Crystal  Symmetry  System  Theory  Lowest optical phonon at the zone centre (negative if imaginary) [cm⁻¹]
NiCu$_2$  C2/m  on the lattice of PtCu2  SevenNet-0 (machine-learned potential)  66.45
PtSBr$_2$  P2$_1$/m  -1% biaxial strain in the (100) plane  LDA  47.73
GeSi$_6$C  P3m1  +0.5% biaxial strain in the (0001) plane  HSE06  67.97
Li$_2$Ga  Cmcm  +1% uniaxial strain along [010]  HSE06  79.75